LDA predicts that SrNi2Ge (space group P63/mmc) has a D(E) averaged from about 0.2 eV below to about 0.2 eV above E$_{F}$ of 0.607 states/eV per atom.
r²SCAN gives LuSc$_{2}$F$_{9}$ (space group R$\bar{3}$, No. 148) an average volume per atom of 13 Å^3/atom.